Computed values

HfTiCSi (Pm), In atom occupying a Si lattice site (InSi) (6-fold site), 1 in every 8 substituted; GGA-PBE; density of states within about 0.4 eV of the Fermi energy 0.429 states/eV per atom